First-principles data

Calculations on a disordered solid solution of Cu3Sb0.5Fe0.5S4 (space group I-42m, No. 121) with r2SCAN yield an average Sb–S nearest-neighbor distance of 2.43 Å and an average Fe–S nearest-neighbor distance of 2.25 Å.